Calculated properties

NiPt2Ru (Fm-3m, #225)
functional: r²SCAN
calculated energy band gap: 0.00 eV

SrSi2-type barium disilicide, ε_biax = +2% in the (111) plane, all other strains zero
functional: HSE06
calculated energy band gap: 0.38 eV
lab value: unstrained BaSi2 (Pnma): band gap 1.3 eV

PPdRu (F-43m, #216)
functional: LAK
calculated energy band gap: 0.00 eV

Cs3Ag2Cl2Br3 (I4/mmm)
functional: DD-r2SCANH
calculated energy band gap: 5.39 eV

ordered Cs0.5Rb0.5AgS (P4mm, #99)
functional: PBEsol+D4
calculated energy band gap: 0.73 eV

B11 TiAu (P4/nmm), +2.4% uniaxial strain along [001]
functional: HISS
calculated energy band gap: 0.00 eV

Cd2STe2Zn (Imm2, #44)
functional: HISS
calculated energy band gap: 1.78 eV

CrF6GeIn (P3, #143), +1.5% [11-20] uniaxial strain
functional: TPSSh
calculated energy band gap: 2.94 eV

InSn (P63/mmc, #194)
functional: r²SCAN
calculated energy band gap: 0.00 eV
lab value: InSn (phase not stated): band gap 0 eV (a metal, no gap)

CN2Nb2W (Amm2, #38)
functional: HSE12s+SOC
calculated energy band gap: 0.00 eV

Nb4Pd (C2/m)
functional: PBEsol
calculated energy band gap: 0.00 eV

TiGeO4 (I-4m2), -1.2% biaxial strain in the (110) plane
functional: r2SCAN+D3(BJ)
calculated energy band gap: 2.81 eV

Mo3N5Ru2 (P-6m2, #187)
functional: HSE12s
calculated energy band gap: 0.00 eV

Au2BIn2 (Immm, #71), lattice parameters set to Ir2In2B values
functional: PBEsol
calculated energy band gap: 0.00 eV

F2LuS2Sc (Imma, #74)
functional: PBE0+SOC
calculated energy band gap: 2.50 eV

Bi2PbZn (I-42d, #122), lattice parameters set to ZnSnBi2 values
functional: r²SCAN
calculated energy band gap: 0.00 eV

ZnZr (P-3m1)
functional: HSE06
calculated energy band gap: 0.00 eV

HfLuO6Sb (P312, #149)
functional: PBEsol
calculated energy band gap: 3.09 eV

hawleyite (cadmium sulfide), +2.4% [111] uniaxial strain
functional: PBEsol
calculated energy band gap: 0.94 eV
lab value: unstrained CdS (zincblende, F-43m): band gap 2.4 eV (300 K, direct)

Cl4In2RbTl (P2/m, #10)
functional: LDA
calculated energy band gap: 2.02 eV

Al5N2P3 (R3m, #160)
functional: HSEsol
calculated energy band gap: 0.54 eV

BeZn3Se2Te2 (Pmm2), at 4.5 GPa
functional: SCAN
calculated energy band gap: 1.96 eV

AgInZr2 (Pmm2, #25)
functional: TM
calculated energy band gap: 0.00 eV

Co3Si (P63/mmc)
functional: PBEsol+DMFT
calculated energy band gap: 0.00 eV
lab value: Co3Si (phase not stated): band gap 0 eV (metallic, no gap)

Ir2Si2Sr (I4/mmm, #139)
functional: HSE06
calculated energy band gap: 0.00 eV

InO2Ta (R-3m, #166)
functional: PBEsol
calculated energy band gap: 0.00 eV

AgGa4V2 (I4/mmm, #139)
functional: PBEsol+SOC
calculated energy band gap: 0.00 eV

Br2HY (P63/mmc, #194), -2.4% biaxial strain parallel to (0001)
functional: rSCAN
calculated energy band gap: 3.97 eV

Co2NiGa (F-43m)
functional: r2SCAN-L
calculated energy band gap: 0.00 eV

Co3Ru3TaW (P4mm, #99)
functional: HSE06
calculated energy band gap: 0.00 eV

Ba2BrN2 (C2/c, #15), -2.4% [100] uniaxial strain
functional: LDA
calculated energy band gap: 0.00 eV

In2PTi6 (P-62m, #189)
functional: MS-PBEl
calculated energy band gap: 0.00 eV